| compound | system | functional | remark | log10 of the gas pressure in bar (25 °C) | log10 of the gas pressure in bar (100 °C) | log10 of the gas pressure in bar (400 °C) |
|---|---|---|---|---|---|---|
| additional H atom in a-Ta₄N | mean over cells, most stable site half filled in equilibrium with ideal H2 gas | RPBE on rescaled r²SCAN geometries | not checked against measurements; a learned potential made the glass | -4.6 | -2.3 | 1.8 |
| an extra O atom in amorphous Ru70Ta30 | mean over cells, most stable site half filled in equilibrium with ideal triplet O2 gas | r2SCAN | not checked against measurements; the glass itself settled at a site, which makes this unsure; a most stable site has a host atom moved to another place, and a lower one may have been missed; a learned potential made the glass | -85.9 | -66.8 | -33.1 |